With r²SCAN, we obtain for AuZn2 (space group Cmcm) a Bader volume averaged over Au sites of 20.6 Å^3 and a Bader volume averaged over Zn sites of 12.4 Å^3. Calculations on La4Al5Br2 (space group Cmmm) with r²SCAN yield a Bader volume averaged over La sites of 25.6 Å^3, a Bader volume averaged over Al sites of 26.0 Å^3 and a Bader volume averaged over Br sites of 37.2 Å^3. With r2SCAN+rVV10, we obtain for Sn2Se3 (space group Pnma) a Bader volume averaged over Sn sites of 22.4 Å^3 and a Bader volume averaged over Se sites of 31.6 Å^3. Calculations on ScCo2In (space group Pmma) with r²SCAN yield a Bader volume averaged over Sc sites of 12.0 Å^3, a Bader volume averaged over Co sites of 14.2 Å^3 and a Bader volume averaged over In sites of 25.9 Å^3.